Task: estimate the r²SCAN+SOC result for a neutral Ge vacancy (site 5 of 5) in Si6CGe5 in Pm (24-atom cell).
Answer: N(E) within ~0.4 eV of EF 0.169 states/eV per atom

Q: What does DFT (LDA) give for the (100) surface plane of Mn2NPY in Cmcm (7.1 Å thick film) (remark: doubtful: it includes the strain energy of another functional's geometry)?
A: The surface formation energy is 2.36 J/m^2.

Task: estimate the DFT-PBEsol result for a Ta atom occupying a Pd lattice site in L12 FePd3 in Pm-3m (on 1 of 24 sublattice sites).
Answer: length of lattice vector a 3.831 Å, average distance from the dopant site to its 12 nearest neighbors 2.706 Å and change in average atomic volume 0.388 %

Q: What does DFT-PBEsol give for an In atom occupying a Sn lattice site in Pd-Ag-Sn compound Pd9Ag2Sn in P4/mmm (on 1 of 4 sublattice sites)?
A: The N(E) within ~0.4 eV of EF is 0.853 states/eV per atom.

Task: estimate the DFT-PBEsol result for Ru substituting for Cu in orthorhombic Cu2GeSe3 in Imm2 (1 in 10) (remark: doubtful: it relaxed to a cell whose proportions differ from the given one's by over 8%).
Answer: N(E) within ~0.4 eV of EF 0.286 states/eV per atom

Task: estimate the DFT-PBEsol result for a (10-10) film of WTi2O6 (about 13 Å thick (on the ordered crystal's own axes), with Mo for the outermost Ti).
Answer: average distance from each atom to its closest neighbor 1.925 Å, vertical distance between the top and bottom atoms 11.27 Å and separation between a replacement atom and the closest atom in the rest of the thin film 1.911 Å

Q: What does DFT-HSE06 give for the Y-Ag-In compound Y4AgIn in P4/mmm?
A: The theoretical band-gap energy is 0.00 eV.

Task: estimate the DFT-r2SCAN result for an As atom occupying a N lattice site in La2PtN2 (lanthanum platinum nitride) in I4/mmm (on 1 of 10 sublattice sites).
Answer: length of lattice vector a 3.810 Å, lattice constant c 12.95 Å, mean nearest-neighbor distance dNN of the dopant site 2.343 Å and change in average atomic volume 5.160 %

Task: estimate the DFT (LDA) result for an In atom occupying a Ge lattice site (next to 1 Al and 3 Ge) in AlGeP in P3m1 (on 1 of 8 sublattice sites) (remark: doubtful: it includes the strain energy of another functional's geometry).
Answer: ΔE_sub 1.08 eV

Task: estimate the rev-vdW-DF2 result for Cu substituting for Pt in Y4PtAl3 in Pmm2 (1 in 4) (remark: doubtful: it includes the strain energy of another functional's geometry).
Answer: ΔE_sub 2.13 eV

Task: estimate the DFT-HSE06 result for the (010) surface plane of As2SSc6 in C2/m (3.7 Å thick film).
Answer: theoretical band-gap energy 0.00 eV

Task: estimate the GW (G₀W₀@r²SCAN) result for a Na atom occupying a Rb lattice site in RbKPtTe2 (rubidium potassium platinum telluride) in Imm2 (on 1 of 8 sublattice sites).
Answer: theoretical maximum bandgap in the neighbourhood of the Fermi energy 1.734 eV and theoretical energy gap between occupied and unoccupied states 1.734 eV

Task: estimate the DFT-r2SCAN result for a neutral missing Ge atom (site 3 of 3) in Ge3Nb2Si5W2 in Pmm2 (24-atom supercell, referenced to the pure elements).
Answer: defect formation enthalpy ΔHf 2.63 eV

Q: What does DFT-PBEsol give for a Na atom occupying a Ca lattice site in CaNi2O8P2 in R-3 (on 1 of 4 sublattice sites) (remark: doubtful)?
A: The ΔE_sub is 3.80 eV.

Task: estimate the DFT-PBEsol result for the (101) surface plane of Nb-Cr-Fe compound Nb5Cr4Fe in P4/mmm (12.0 Å thick film).
Answer: N(E) within ~0.2 eV of EF 0.951 states/eV per atom, electron spin polarization in an energy window around EF 7.59 % and maximum local spin moment 2.773 μB

Task: estimate the DFT-PBEsol result for Co5Si3 (cobalt silicide) in Cmmm.
Answer: polycrystalline shear modulus in the Voigt-Reuss-Hill approximation 141.6 GPa, VRH Young's modulus 358.6 GPa, highest phonon frequency at q = 0 for the cell used in the calculation 473.9 cm-1, ν (Hill average) 0.267, longitudinal acoustic velocity (polycrystalline average) 7.615 km/s and speed of sound (shear waves, polycrystal) 4.295 km/s